1. CaAg6Al4 (space group P-6m2): DFT (r2SCAN) imaginary part of the interband dielectric function at 0.5 eV 113, imaginary part of the interband dielectric function at 0.75 eV 68, imaginary part of the interband dielectric function at 1 eV 41, imaginary part of the interband dielectric function at 1.25 eV 26, imaginary part of the interband dielectric function at 1.5 eV 15, imaginary part of the interband dielectric function at 2 eV 13
2. YIn2IO8 (space group Cmmm): DFT (r2SCAN) I–O nearest-neighbor distance 1.88 Å, In–O nearest-neighbor distance 2.10 Å, Y–O nearest-neighbor distance 2.13 Å
3. Sr3Sc2O5Se (space group P4/mmm): r2SCAN shifted to the HSE06 gap long-wavelength refractive index 2.06, electronic contribution to the dielectric constant 4.23, optical constant n at 589 nm 2.12, birefringence in the long-wavelength limit 0.010, birefringence value (Δn) at λ = 589 nm 0.014, Abbe number 25
4. Sc2Ni5B4 (space group C2): DFT (r2SCAN) unscreened free-electron (Drude) plasma energy 3.14 eV, lowest principal unscreened plasma frequency 1.93 eV, lowest-energy plasmon 19.06 eV, plasmonic figure of merit −ε′/ε″ at 633 nm 0.10, solar-weighted absorptance of an optically thick sample 42 %, daylight transmittance of a 10 nm film 27 %
5. Zr2Cu3 (space group P4/nmm): DFT (r2SCAN) (remark: metallic, and in good metals electrons carry most of the heat) bulk modulus divided by modulus of rigidity 2.65, longitudinal sound velocity 5.04 km/s, S-wave velocity V_S 2.52 km/s, average sound velocity 2.83 km/s, Θ_D 334 K, minimum phonon thermal conductivity 0.88 W/(m K) [measured: Zr2Cu3 (amorphous): Debye temperature 230 K (calorimetric)]
6. Mg2ZnO3 (space group P-3m1): r2SCAN shifted to the HSE06 gap photon energy hν at the 1 per micron onset of direct absorption 5.50 eV, theoretical onset–gap separation (E_onset − E_gap) 0.53 eV, photon energy hν at the 10 per micron onset of direct absorption 6.01 eV, α_dir(589 nm) 0.00 per μm, ideal PCE at 0.5 μm absorber thickness (direct transitions only) 0.0 %
7. Sr2Pd3AgAs4 (space group P-4m2): DFT (r2SCAN) maximum ρλ over the transport axes 34.8 ×10⁻¹⁶ Ω m²
8. CaNiSi (space group P2_13): DFT (r2SCAN) magnitude of the Ni quadrupole coupling constant 1.56 MHz, highest nuclear quadrupole resonance frequency of nickel 0.779 MHz, main component V_zz of the EFG tensor at Si 4.54 ×10²¹ V/m², asymmetry parameter of the electric field gradient at Si 0.00
9. EuPtIn (space group Pnma): DFT (r2SCAN) n(In 5s) per atom summed over filled states 1.1, occupied In 5s band centre relative to E_F -5.84 eV, n(In 5p) per atom summed over filled states 2.0, occupied In 5p band centre relative to E_F -2.80 eV
10. C5H6IN3O2 (space group P2_12_12_1): r2SCAN+rVV10 main component V_zz of the EFG tensor at I 7.70 ×10²¹ V/m², asymmetry parameter of the electric field gradient at I 0.94, magnitude of the I quadrupole coupling constant 128 MHz, highest nuclear quadrupole resonance frequency of iodine 34.2 MHz
11. Cs4SnSiSe6 (space group Cm): hybrid DFT (HSE06) theoretical E_gap 2.8 eV
12. C12H14CuO7P2 (space group C2/c): r2SCAN+rVV10 hole eff. mass (c direction) 15 m_0
13. Sr3La2CoFe4O15 (space group R-3m): r2SCAN+U plasma frequency ω_p 2.35 eV, √⟨v_F²⟩ 5.08 ×10⁵ m/s, figure of merit ρ_0λ 47.8 ×10⁻¹⁶ Ω m², smallest intraband plasma frequency 2.30 eV, ħω_p (max) 2.45 eV, ρ_0λ along the best axis 46.0 ×10⁻¹⁶ Ω m²
14. LaY2Ni (space group Pnma): DFT (r2SCAN) C11 89.2 GPa, C12 24.9 GPa, C13 33.7 GPa, C22 68.0 GPa, C23 33.6 GPa, C33 77.2 GPa
15. Sr3CuNb2O9 (space group C2/m): r2SCAN+U energy above hull (E_hull) 8 meV/atom, mass density 5.62 g/cc
16. HfZr2Sb2 (space group P4/mbm): DFT (r2SCAN) rigidity modulus 50.3 GPa, Young's modulus 132 GPa, Poisson coefficient 0.31, mass density 8.93 g/cc, bulk modulus under hydrostatic loading 115 GPa, universal anisotropy 1.0